Computed values

Compound & Space group & Case & Method & Atomic shift from the bulk-truncated position perpendicular to the vicinal plane (positive toward the vacuum) [Å] & Mean bond strain with respect to the bulk crystal [%] \\
\hline
ruthenium monoaluminide & Pm-3m & step edge parallel to [1-10] between (110) terraces, unreconstructed single-layer step, vicinal (5 5 -1) surface, terrace width 14.9 Å, second most stable edge termination in PBEsol at mid-range chemical potentials, lowest-coordinated atom Ru (CN 7), deficit of 0.5 Al atoms per period relative to bulk and terraces, for the Al atom with CN 11 (cutoff 3.09 Å) & DFT (PBEsol) & -0.01 & 0.1 \\